Calculated properties

* a single Rh adatom on Si(100)-(2×1), with one NH2 and one H on each dimer, and every NH2 on the same side of the row, including any reaction with the surface: r²SCAN+rVV10 (remark: this method missed its lab check; may include a change of the surface itself; an atom lies within the surface; it reacts with the surface, and a lower structure may well be missing) adsorption energy relative to the isolated gas-phase atom (positive = exothermic) 4.89 eV